Calculations on KTaO3 with the perovskite structure ((110) film at +2% biaxial strain, space group Cmm2, pseudocubic axes a ≤ b, single domain at 0 K and fixed strain) with PBEsol (remark: the same calculation in r2SCAN+rVV10 missed its lab check; the cell is polar, so this may be a frozen ferroelectric's response; the soft mode is very sensitive to the pseudopotentials) yield a cross-plane relative permittivity εr from the D–E chord between ±1 MV/cm of 138, an out-of-plane polarization change ΔP⊥ under an applied field of 1 MV/cm of 12.11 μC/cm² and an ESD (1 MV/cm, field normal to film) of 5.12 J/cm³.
Calculations on a perovskite-type CaTiO3/CaHfO3 superlattice with (001) interfaces (1 and 1 cation planes in turn, stress-free, space group P21, pseudocubic axes a ≤ b, single domain at 0 K and fixed strain) with LDA (remark: the same calculation in r2SCAN+rVV10 missed its lab check; the cell is polar, so this may be a frozen ferroelectric's response; r2SCAN+rVV10 overestimates undoped CaTiO3's permittivity) yield a mean out-of-plane relative permittivity over a field sweep of ±1 MV cm⁻¹ of 39.8, an out-of-plane polarisation induced by a field of 1 MV/cm of 3.44 μC/cm² and a stored energy density at an out-of-plane field of 1 MV/cm of 1.71 J/cm³.
Calculations on GdScO3 with the perovskite structure ((110) film at +2% biaxial strain, space group Pnma, pseudocubic axes a ≤ b, single domain at 0 K and fixed strain) with PBEsol (remark: not checked against measurements) yield a cross-plane relative permittivity εr from the D–E chord between ±1 MV/cm of 24.6, an out-of-plane polarization change ΔP⊥ under an applied field of 1 MV/cm of 2.09 μC/cm² and an ESD (1 MV/cm, field normal to film) of 1.04 J/cm³.
Calculations on perovskite SrZrO3 with 1 Sr for Zr and 1 O vacancy in 8 formula units (lowest arrangement found, stress-free, space group P1, pseudocubic axes a ≤ b ≤ c, single domain at 0 K and fixed strain) with LDA (remark: not checked against measurements; the cell is polar, so this may be a frozen ferroelectric's response) yield a dielectric constant along b between fields of ±1 MV/cm of 32.5, a polarisation response to a 1 MV/cm field along b, in the less polarisable sense of 2.75 μC/cm², an energy storage density at 1 MV/cm along b, in the stiffer direction of 1.37 J/cm³, a field-induced polarization at 1 MV/cm along b in the softer sense of 2.82 μC/cm² and a stored energy density at 1 MV/cm along the b axis for the softer field polarity of 1.42 J/cm³.
Calculations on Zr-doped PbTiO3 perovskite (4 Zr replacing Ti per 8 f.u.) (one quasi-random cell, stress-free, space group Cc, pseudocubic axes a ≤ b ≤ c, single domain at 0 K and fixed strain) with LDA (remark: the same calculation in r2SCAN+rVV10 missed its lab check; seems to include a switch that may be irreversible; the cell is polar, so this may be a frozen ferroelectric's response) yield a large-signal permittivity along a over ±1 MV/cm of 413, an induced polarization along the a axis at 1 MV/cm for the stiffer field polarity of 9.47 μC/cm², a stored energy density ∫E dP from 0 to 1 MV/cm along a, in the stiffer sense of 4.54 J/cm³, an induced polarization along the a axis at 1 MV/cm for the softer field polarity of 63.53 μC/cm² and an energy storage density (ESD) at 1 MV/cm in the softer of the ±a directions of 13.40 J/cm³.
Calculations on a (001) rs-MgO/rs-BeO SL (2 and 1 cation planes in turn, stress-free, space group Cm, pseudocubic axes a ≤ b, single domain at 0 K and fixed strain) with r²SCAN+rVV10 with PBEsol's Born charges and ε∞ (remark: not checked against measurements; the rock-salt cell is probably only metastable; functionals give different forms of the rock-salt cell; functionals disagree on how polar it is; r2SCAN+rVV10 misses the rise in permittivity seen in real (Be,Mg)O films) yield a mean out-of-plane relative permittivity over a field sweep of ±1 MV cm⁻¹ of 8.84, a field-induced polarisation at E = 1 MV/cm out of plane, stiffer polarity of 0.69 μC/cm², a U at 1 MV/cm along the stacking direction, stiffer polarity of 0.34 J/cm³, an induced P at 1 MV/cm across the layers, softer sense of 0.69 μC/cm² and an energy density stored under 1 MV/cm along the superlattice normal, softer sense of 0.35 J/cm³.
Calculations on rock-salt MgO with 8 Zn for Mg in 16 formula units (one quasi-random cell, stress-free, space group P1, pseudocubic axes a ≤ b ≤ c, single domain at 0 K and fixed strain) with r²SCAN+rVV10 with PBEsol's Born charges and ε∞ (remark: not checked against measurements; r2SCAN+rVV10 misses the rise in permittivity seen in real (Be,Mg)O films) yield a dielectric constant along b between fields of ±1 MV/cm of 14.7, a polarisation response to a 1 MV/cm field along b, in the less polarisable sense of 1.21 μC/cm², an energy storage density at 1 MV/cm along b, in the stiffer direction of 0.60 J/cm³, a field-induced polarization at 1 MV/cm along b in the softer sense of 1.22 μC/cm² and a stored energy density at 1 MV/cm along the b axis for the softer field polarity of 0.60 J/cm³.
Calculations on perovskite-type BaZrO3 co-doped on the Zr sublattice with 1 Sc and 1 Nb per 8 formula units (lowest arrangement found, stress-free, space group C2/m, pseudocubic axes a ≤ b ≤ c, single domain at 0 K and fixed strain) with LDA (remark: not checked against measurements) yield a c-axis relative permittivity between −1 and +1 MV/cm of 58.2, a polarization change ΔP along c under an applied field of 1 MV/cm of 5.07 μC/cm² and an energy stored per unit volume in a 1 MV/cm field parallel to c of 2.52 J/cm³.
With PBEsol, we obtain for the 8-formula-unit BaTiO3 perovskite supercell with 4 La substituted for Ba and 4 Sc for Ti (one quasi-random cell, stress-free, space group Cc, pseudocubic axes a ≤ b ≤ c, single domain at 0 K and fixed strain) (remark: the same calculation in r2SCAN+rVV10 missed its lab check; the cell is polar, so this may be a frozen ferroelectric's response) a dielectric constant along b between fields of ±1 MV/cm of 56.1, a polarisation response to a 1 MV/cm field along b, in the less polarisable sense of 4.40 μC/cm², an energy storage density at 1 MV/cm along b, in the stiffer direction of 2.15 J/cm³, a field-induced polarization at 1 MV/cm along b in the softer sense of 5.36 μC/cm² and a stored energy density at 1 MV/cm along the b axis for the softer field polarity of 2.81 J/cm³.
Calculations on Ruddlesden-Popper Sr4Ti3O10 with 4 Sr replaced by Pb per 2 formula units (lowest arrangement found, stress-free, space group P1, the ideal Ruddlesden-Popper cell's axes a ≤ b, single domain at 0 K and fixed strain) with LDA (remark: the same calculation in r2SCAN+rVV10 missed its lab check; the cell is polar, so this may be a frozen ferroelectric's response) yield a large-signal permittivity along a over ±1 MV/cm of 117, an induced polarization along the a axis at 1 MV/cm for the stiffer field polarity of 10.15 μC/cm², a stored energy density ∫E dP from 0 to 1 MV/cm along a, in the stiffer sense of 4.68 J/cm³, an induced polarization along the a axis at 1 MV/cm for the softer field polarity of 10.37 μC/cm² and an energy storage density (ESD) at 1 MV/cm in the softer of the ±a directions of 4.80 J/cm³.
Calculations on the 8-formula-unit BaTiO3 perovskite supercell with 6 La substituted for Ba and 6 Al for Ti (one quasi-random cell, stress-free, space group Ama2, pseudocubic axes a ≤ b ≤ c, single domain at 0 K and fixed strain) with r²SCAN+rVV10 with PBEsol's Born charges and ε∞ (remark: not checked against measurements) yield a large-signal permittivity along a over ±1 MV/cm of 39.0, an induced polarization along the a axis at E = 1 MV/cm of 3.36 μC/cm² and a capacitive energy density at an a-axis electric field of 1 MV/cm of 1.69 J/cm³.